Simulation summary

crystal & symmetry & method & remark & result \\
\hline
LiBrF4 & I-4 & r2SCAN & - & hole mass (harmonic mean over directions) 4.389 m_e; shear modulus (Hill average) 4.95 GPa; Young's modulus (Hill average) 13.21 GPa; elastic constant C11 34.45 GPa; elastic constant C12 -0.26 GPa \\
Ge₂SnS₂Te & P3m1, #156 & HLE17 & - & hole mass (harmonic mean over directions) 0.507 m_e \\
H₄SnNI₃ & R3, #146 & r2SCAN & - & hole mass (harmonic mean over directions) 0.429 m_e \\
Pb₂Zn₂STe₃ & Pm, #6 & WC & - & hole mass (harmonic mean over directions) 0.359 m_e \\
RbKCsTiOF₅ & Imm2, #44 & PBEsol & doubtful & hole mass (harmonic mean over directions) 1.550 m_e \\
Ag₂ZnI₄ & I4̄, #82 & r2SCAN+SOC & - & hole mass (harmonic mean over directions) 0.511 m_e \\
Pb₂ZnSe₃ & Cc, #9 & LDA & - & hole mass (harmonic mean over directions) 0.547 m_e \\
Ga₂Se₂S & Cm, #8 & r2SCAN+D4 & doubtful & hole mass (harmonic mean over directions) 0.834 m_e \\
Si₅C₄Ge & I4̄, #82 & LDA & doubtful & hole mass (harmonic mean over directions) 0.708 m_e \\
K₄NaLi₃S₂Se₂ & Fmm2, #42 & r2SCAN+SOC & - & hole mass (harmonic mean over directions) 1.250 m_e; energy of mixing from K2Li2SSe and K2Na2SSe in the P4mm structure 13.15 meV/atom \\
BaAlBSnO₆ & R3, #146 & PBEsol & doubtful & hole mass (harmonic mean over directions) 3.903 m_e \\
HfTi₃Si₂C₆ & P3m1, #156 & r2SCAN-L & - & hole mass (harmonic mean over directions) 1.717 m_e \\
Sr₆Te₄SSe & C2/m, #12 & r2SCAN+D3(BJ)-ATM & - & hole mass (harmonic mean over directions) 0.418 m_e; energy of mixing from Sr6S5Se and Sr6Te5Se in the C2/m structure 24.44 meV/atom \\
K₂AlH₅ & P4/mmm, #123 & PBEsol & - & hole mass (harmonic mean over directions) 0.844 m_e; shear modulus (Hill average) 15.85 GPa; Young's modulus (Hill average) 38.23 GPa; elastic constant C11 43.98 GPa; elastic constant C12 1.56 GPa \\
Pb₃MgSeTe₃ & Amm2, #38 & HLE16 & - & hole mass (harmonic mean over directions) 0.219 m_e \\
MgPdF₆ & Fm3̄m, #225 & PBEsol & doubtful & hole mass (harmonic mean over directions) 3.147 m_e \\
LiAgTaNbO₆ & R3, #146 & v2-sregTM & doubtful & hole mass (harmonic mean over directions) 1.875 m_e \\
P₂Te₂O₇ & C2/m, #12 & BEEF-vdW & - & hole mass (harmonic mean over directions) 1.276 m_e \\
CdZn₃O₄ & R3̄m, #166 & LMBJ & doubtful & hole mass (harmonic mean over directions) 1.084 m_e \\
Sc4GaN5 & Immm & PBEsol & - & hole mass (harmonic mean over directions) 0.400 m_e; shear modulus (Hill average) 142.7 GPa; Young's modulus (Hill average) 349.9 GPa; Poisson's ratio (Hill average) 0.226; longitudinal speed of sound in a polycrystal 9.091 km/s \\
Ba₄Se₃Te & Pmmm, #47 & TASK & - & hole mass (harmonic mean over directions) 0.571 m_e \\
Al₅P₄As & I4̄m2, #119 & r2SCAN & - & hole mass (harmonic mean over directions) 0.382 m_e \\
Ga₂Al₂BiSb₃ & C2, #5 & r2SCAN & - & hole mass (harmonic mean over directions) 0.094 m_e; highest zone-centre vibration of the computed cell 313.6 cm⁻¹; energy of mixing from GaAlBi2 and GaAlSb2 in the I-42d structure 3.636 meV/atom \\
Mg₂CdZnTe₄ & Amm2, #38 & r2SCAN & - & hole mass (harmonic mean over directions) 0.395 m_e \\
Ba3SrHf2Se6S2 & C2 & PBEsol & doubtful & hole mass (harmonic mean over directions) 0.942 m_e \\
Ga₂IClBr₄ & P1, #1 & rev-vdW-DF2 & - & hole mass (harmonic mean over directions) 1.166 m_e \\
Sr5CdO6 & C2/m & r2SCAN & doubtful & hole mass (harmonic mean over directions) 1.780 m_e \\
Sr₂YSbO₆ & C2/m, #12 & PBEsol & doubtful & hole mass (harmonic mean over directions) 2.264 m_e \\
Mg₅HgO₆ & P3̄m1, #164 & PBEsol & - & hole mass (harmonic mean over directions) 1.130 m_e \\
BeCu₂SnTe₄ & I4̄, #82 & r2SCAN & doubtful: the gap is so narrow that the bands may be inverted & hole mass (harmonic mean over directions) 0.167 m_e \\
Ga₂SeSTe & Cc, #9 & r2SCAN & doubtful & hole mass (harmonic mean over directions) 0.552 m_e \\
MgSc₂GeO₆ & R3, #146 & r2SCAN+D3(BJ)-ATM & doubtful & hole mass (harmonic mean over directions) 2.345 m_e \\